Crystal, System, Theory, Remark, E_des of the etch product [eV]
HfF4(100) with one added HfF4 unit, "reaction Hf(HCOO)3* + F* → HfF(HCOO)3(g) at the added Hf atom (originally bonded to 6 F), 1.52 nm² cell", RPBE//r2SCAN+rVV10, not checked against measurements, 0.69
NiF2 (110) surface, "reaction NiI* + F* → Ni vacancy + NiFI(g) at a top Ni atom (originally bonded to 5 F), 1.20 nm^2 surface supercell", r2SCAN+rVV10, not checked against measurements, 5.27
β-ZrF4(100) slab with one ZrF4 unit added, "reaction Zr(NH2)4* → Zr(NH2)4(g) at the added Zr atom (originally bonded to 6 F), 1.54 nm^2 surface supercell", HSE06-D3(BJ)//r2SCAN+rVV10, not checked against measurements; a state may be metastable, 3.59
anatase TiO2(101) covered with 10.3 F per nm², "reaction Ti(NMe2)3* + F* → Ti vacancy + TiF(NMe2)3(g) at a top Ti atom (originally bonded to 4 O and 2 F), 1.16 nm^2 surface supercell", RPBE//r2SCAN+rVV10, not checked against measurements; a state may be metastable, -0.04
"fluorinated monoclinic HfO2(-111), with 18.3 F per nm²", "reaction Hf(THF)2* + 4 F* → Hf vacancy + HfF4(THF)2(g) at a top Hf atom (originally bonded to 6 F; already out on the surface, 6.3 Å from its lattice site), in a rebuilt form of the surface, 1.31 nm² cell", HSE06-D3(BJ)//r2SCAN+rVV10, "not checked against measurements; the surface has many rebuilt forms, and lower ones may exist; the surface is metastable, as it has a lower form", 3.83
fluorine-passivated α-Al2O3(0001) with 10.2 fluorine atoms per nm², "reaction Al(en)* + 3 F* → Al vacancy + AlF3(en)(g) (en = ethylenediamine) at a top Al atom (originally bonded to 3 F and 3 O), rebuilt surface, 1.37 nm² simulation cell", HSE06-D3(BJ)//r2SCAN+rVV10, "not checked against measurements; a state may be metastable; the surface has many rebuilt forms, and lower ones may exist", 5.83
InF3 (01-12) surface, "reaction In(tfac)3* → In vacancy + In(tfac)3(g) (tfac = trifluoroacetylacetonate) at a top In atom (originally bonded to 6 F), 1.17 nm^2 surface supercell", RPBE//r2SCAN+rVV10, not checked against measurements; a state may be metastable; crowded by its periodic images, -1.51
amorphous HfOF2, "reaction Hf(acac)3* + F* → Hf vacancy + HfF(acac)3(g) at a top Hf atom (originally bonded to 6 F), 1.39 nm² cell", RPBE//r2SCAN+rVV10, not checked against measurements; a state may be metastable; crowded by its periodic images; one site of one small amorphous model, -0.96
pristine rutile GeO2(110), "reaction Ge(hfac)4* + 4 H* (on O) → Ge vacancy holding 4 H + Ge(hfac)4(g) at a top Ge atom (originally bonded to 5 O), 1.43 nm^2 surface supercell", RPBE//r2SCAN+rVV10, not checked against measurements; a state may be metastable; crowded by its periodic images; sensitive to the slab's thickness, -1.29
CuBr (110) surface, "reaction Cu(acac)* → Cu vacancy + Cu(acac)(g) at a top Cu atom (originally bonded to 3 Br), 1.78 nm^2 surface supercell", rev-vdW-DF2//r2SCAN+rVV10, "not checked against measurements; the whole slab distorted, so it may not be the real surface", 1.86
SnF4 (001) surface, "reaction Sn(OH)2* + 2 F* → Sn vacancy + SnF2(OH)2(g) at a top Sn atom (originally bonded to 6 F), 1.65 nm^2 surface supercell", RPBE//r2SCAN+rVV10, not checked against measurements, 1.90
α-AlF3(11-20), "reaction AlI* + 2 F* → Al vacancy + AlF2I(g) at a top Al atom (originally bonded to 5 F), 1.39 nm² cell", r2SCAN+rVV10, not checked against measurements, 4.24